{"compound": "Pm-3m HoRh (111)/P63/mmc MoS2 (0001)", "method": "r2SCAN+rVV10 with HSE06 band edges", "remark": "this method failed a lab check: a barrier's change between two metals on one substrate; 4f levels left out", "n-SBH [eV]": 0.47, "p-SBH [eV]": 0.98}
{"compound": "R-3m PtCoO2 (01-12) deposited on F-43m GaAs (110)", "method": "r2SCAN+rVV10", "remark": "this method failed a lab check: work of separation", "separation work [J m⁻²]": 1.02}
{"compound": "C2/m SrBi2O4 (100) deposited on C2/m AlNbO4 (110)", "method": "r2SCAN+rVV10", "separation work [J m⁻²]": 0.88, "shortest interatomic distance across the interface [angstrom]": 1.96, "dipole-induced potential shift at the interface [eV]": -2.45}
{"compound": "I-42m Zr3GeO8 (001) on Fm-3m K2PtCl6 (100)", "method": "r2SCAN+rVV10 with HSE06 band edges", "valence-band offset (film minus the substrate) [eV]": -1.30, "conduction-band offset (film minus the substrate) [eV]": 1.49}
{"compound": "C2/m Pt3Si (11-1) deposited on C2/c Pd5B2 (100)", "method": "r2SCAN+rVV10", "separation work [J m⁻²]": 3.47, "shortest interatomic distance across the interface [angstrom]": 2.10, "work function of the film minus that of the substrate [eV]": 0.50}
{"compound": "Bi (0001) bonded to B2O3 (01−11) (trigonal boria structure)", "method": "r2SCAN+rVV10 with HSE06 band edges", "n-SBH [eV]": 2.75}
{"compound": "F-43m ScAuSn (100) on R-3m CuAlO2 (01-12)", "method": "r2SCAN+rVV10 with HSE06 band edges", "valence-band offset (film minus the substrate) [eV]": 2.31, "conduction-band offset (film minus the substrate) [eV]": -1.03}
{"compound": "Ru3In/ZrO2", "method": "r2SCAN with HSE06 band edges", "remark": "a learned potential made the glass; doubtful", "p-SBH [eV]": 3.695}